Computed values

CrTaV2O6 (R3) by r²SCAN+U -> formation energy -2.59 eV per atom
BaReO3 (P63/mmc) by r2SCAN -> formation energy -2.32 eV per atom
NaPbSbTe3 (Cm) by r²SCAN+rVV10 -> ρ 6.29 g/cm³, energy relative to competing phases 8 meV per atom, cohesive energy of the solid 2.93 eV per atom
SrIrGe2As (I4mm) by r2SCAN -> formation energy -0.66 eV per atom
Cu3NbTe3S (R3m) by HSE06 -> calculated bandgap energy 1.44 eV
ScNi2B2 (I4/mmm) by r2SCAN (remark: the magnetic order is undecided) -> maximum local moment m_max 0.12 μB, saturation magnetisation μ_0M_s 0.07 T, absolute spin polarisation at the Fermi level 13 %, FM stabilisation energy against the most favourable competing order 1.2 meV per magnetic atom
Rb2Pt3S4 (Fmmm) by r²SCAN+rVV10 -> formation energy -0.83 eV per atom
SrSn2Sb2 (R-3m) by r2SCAN -> atomic volume 32.8 Å3/atom
TiSe2S (P21/m) by r²SCAN+rVV10 -> magnetic moment 0.00 μB/atom
Cs3MnO4 (Imm2) by r²SCAN+U -> formation energy -1.76 eV per atom
KAgS (P63/mmc) by r²SCAN+rVV10 -> calculated bandgap energy 0.81 eV
NaNiAsO4 (R-3) by r2SCAN -> magnetic moment 0.00 μB/atom
CaBe(OH)4 (Cc) by r2SCAN -> magnetic moment 0.00 μB/atom
LiSrAs (P4/nmm) by r2SCAN -> compression modulus 43 GPa
CsAgCl2 (Cccm) by r2SCAN -> formation energy -1.42 eV per atom
RbRhO2 (P63/mmc) by PBE -> calculated smallest direct gap 1.56 eV